HfNF in P-1 / PBE / calculated E<sub>g</sub> 2.90 eV